In3Te2 (C2/m)
functional: DFT-PBEsol
lattice constant a: 7.494 Å
lattice constant b: 4.346 Å
lattice constant c: 9.465 Å
density: 6.695 g/cm³
mean distance to the nearest neighbour: 3.057 Å
mean distance from Te to its 6 nearest neighbours: 3.089 Å

delafossite CuAlO2 (R-3m)
functional: hybrid DFT (HSE06)
lattice constant a: 2.855 Å
lattice constant c: 16.93 Å
experimental value: a = 2.852, c = 16.83 Å (delafossite, powder X-ray diffraction)

CrCsP<sub>2</sub>S<sub>7</sub> (C2, monoclinic), substitutional As on the S site (site 1 of 4), site fraction 1/28
functional: DFT (r2SCAN)
lattice constant a: 8.656 Å
lattice constant b: 9.674 Å
lattice constant c: 7.018 Å
mean distance from the doped site to its 2 nearest neighbours: 2.304 Å
change in volume per atom: 1.564 %

Hg<sub>2</sub>Cd<sub>3</sub>Se<sub>2</sub>Te<sub>3</sub> (Cm, monoclinic)
functional: hybrid DFT (HSE06)
lattice constant a: 15.03 Å
lattice constant b: 4.536 Å
lattice constant c: 11.09 Å
density: 6.469 g/cm³
mean distance to the nearest neighbour: 2.738 Å
β of the conventional cell: 119.7 °

LaMg<sub>2</sub>Si<sub>2</sub> (P4/mmm, tetragonal), substitutional Zn on the Si site, site fraction 1/16
functional: DFT (r2SCAN)
lattice constant a: 4.315 Å
lattice constant c: 5.853 Å
mean distance from the doped site to its nearest neighbour: 2.328 Å
change in volume per atom: 0.342 %

Cr2GaC MAX phase (P63/mmc), Co substituting for Ga, 1 in 8
functional: DFT-PBEsol
lattice constant a: 2.815 Å
lattice constant c: 12.43 Å
mean distance from the doped site to its 12 nearest neighbours: 2.706 Å
change in volume per atom: -0.774 %

B-Ta2O5 (C2/c), Ag substituting for Ta, 1 in 8
functional: hybrid DFT (HSE06)
lattice constant a: 12.80 Å
lattice constant b: 4.855 Å
lattice constant c: 5.500 Å
mean distance from the doped site to its 6 nearest neighbours: 1.986 Å
change in volume per atom: -1.201 %

MoW<sub>3</sub>S<sub>4</sub>Te<sub>4</sub>, substitutional Se on the S site (site 2 of 2) in a sheet, site fraction 1/12
functional: DFT (r2SCAN)
lattice constant a: 3.374 Å
lattice constant b: 11.65 Å
height between the outermost atoms: 3.675 Å
mean distance from the doped site to its 3 nearest neighbours: 2.555 Å
change in area per atom: 0.345 %

molybdenum trioxide-II (P2<sub>1</sub>/m, monoclinic), substitutional Se on the Mo site, 25% Se doping
functional: r2SCAN+rVV10
lattice constant a: 4.078 Å
lattice constant b: 3.454 Å
lattice constant c: 7.486 Å
mean distance from the doped site to its 4 nearest neighbours: 1.666 Å
change in volume per atom: 3.696 %

Ru<sub>3</sub>As<sub>2</sub> (P-3m1, trigonal)
functional: DFT (r2SCAN)
lattice constant a: 3.959 Å
lattice constant c: 5.631 Å
density: 9.845 g/cm³
mean distance to the nearest neighbour: 2.420 Å
mean distance from Ru to its 4 nearest neighbours: 2.467 Å

AgBa<sub>2</sub>SbO<sub>6</sub> (I4/m, tetragonal)
functional: DFT (r2SCAN)
lattice constant a: 5.629 Å
lattice constant c: 9.214 Å
density: 6.828 g/cm³
mean distance to the nearest neighbour: 2.156 Å
mean distance from Ba to its 8 nearest neighbours: 2.821 Å

Al<sub>2</sub>ScYN<sub>4</sub> (R3m, rhombohedral)
functional: hybrid DFT (HSE06)
lattice constant a: 3.103 Å
lattice constant c: 30.31 Å
density: 4.809 g/cm³
mean distance to the nearest neighbour: 2.165 Å
shortest distance between two atoms: 2.106 Å